## otherwise H-covered Si(110), reaction Si2H6(g) → Si2H5* + H* (dissociative adsorption) at two top atoms that face each other across a trough (bare Si and bare Si), 1.25 nm² cell
r²SCAN+rVV10 results
new Si-Si bond length in the product: 2.37 Å
product-state bond length of the newly formed H–Si bond: 1.49 Å